Calculated properties

| Compound | Functional | Shortest film–substrate distance [angstrom] | Dipole potential step across the interface [eV] |
|---|---|---|---|
| Pnma CoB(001) on a Pc Ag2ZnSiS4(010) substrate | r2SCAN+rVV10 | 1.99 | -0.43 |